A neutral interstitial H atom in A-type Y2O3 (supercell size: 30 atoms, chemical potential limit: O-rich) was studied in DFT (r2SCAN) (remark: doubtful: it includes the strain energy of another functional's geometry), where its E_f equals 3.14 eV.

A neutral interstitial Cu atom in NaCl-type MgSe (supercell size: 54 atoms, chemical potential limit: Se-rich) was studied in DFT (r2SCAN), where its E_f equals 2.51 eV.

A neutral Ge-on-Si antisite defect in monoclinic ordered Ge0.75Si0.25O2 in #12 (48 atoms per supercell, pure elements as reference) was studied in SevenNet-0 (machine-learned potential), where its E_f equals 2.85 eV.

Within PET-OMat-S (machine-learned potential), neutral interstitial Fe in CdI2-type FeI2 (supercell size: 24 atoms, chemical potential limit: I-rich) (remark: doubtful: it includes the strain energy of another functional's geometry) is found to have an E_f of 2.02 eV.

A neutral S vacancy (next to 3 Mo) in WMoS2Te2 in P3m1 (24-atom cell, from the pure elements) was studied in SevenNet-l3i5 (machine-learned potential) (remark: doubtful: it includes the strain energy of another functional's geometry), where its E_f equals 2.92 eV.

Within DFT (PBE), a neutral N vacancy in hexagonal molybdenum nitride (MoN) in #194 (supercell size: 32 atoms, chemical potential limit: N-rich) is found to have an E_f of 1.24 eV.

Within DFT-LDA, a neutral W vacancy (next to 3 Se and 3 Te) in W2SeTe3 in P3m1 (24-atom cell, from the pure elements) (remark: doubtful: it includes the strain energy of another functional's geometry) is found to have an E_f of 3.11 eV.

Within PET-OMat-S+D3(BJ) (machine-learned potential), a neutral Zn vacancy in tetragonal zinc sulfide (ZnS) in #136 (supercell size: 32 atoms, chemical potential limit: S-rich) is found to have an E_f of 2.53 eV.

A neutral Mg vacancy in normal spinel Mg2TiO4 in Fd-3m (28-atom cell, from the pure elements) was studied in DFT-LDA (remark: doubtful: it includes the strain energy of another functional's geometry), where its E_f equals 9.51 eV.

Within PET-MAD-S 1.6 (machine-learned potential), a neutral Ga-on-Al antisite in Ga2AlSb3 in Cm (30-atom cell, from the pure elements) is found to have an E_f of 0.03 eV.

A neutral Ti vacancy in rhombohedral hafnium zirconium titanium nitride (HfZr2TiN4) in #160 (32 atoms per supercell, pure elements as reference) was studied in PET-MAD-S 1.6 (machine-learned potential), where its E_f equals 2.89 eV.

Within DFT (PBEsol), a neutral interstitial O atom in marcasite FeTe2 in #58 (supercell size: 24 atoms, chemical potential limit: Te-rich) is found to have an E_f of 0.19 eV.

A neutral Se vacancy in trigonal Sn2S2SeTe in #156 (24 atoms per supercell, pure elements as reference) was studied in DFT-LDA (remark: doubtful: it includes the strain energy of another functional's geometry), where its E_f equals 1.44 eV.

A neutral O vacancy (site 4 of 6) in monoclinic magnesium tin oxide (MgSnO2) in #6 (24 atoms per supercell, pure elements as reference) was studied in PBEsol+D3(BJ) (remark: doubtful: it includes the strain energy of another functional's geometry), where its E_f equals 4.11 eV.

Within MACE-MPA-0 (machine-learned potential), a neutral W vacancy in WCr2Si6 in C222 (36-atom cell, from the pure elements) is found to have an E_f of 2.60 eV.

Within r²SCAN+D3(BJ)-ATM, a neutral Te-on-Cd antisite defect (site 4 of 4) in orthorhombic Cd7HgSe6Te2 in #38 (32 atoms per supercell, pure elements as reference) (remark: doubtful: it includes the strain energy of another functional's geometry) is found to have an E_f of 2.92 eV.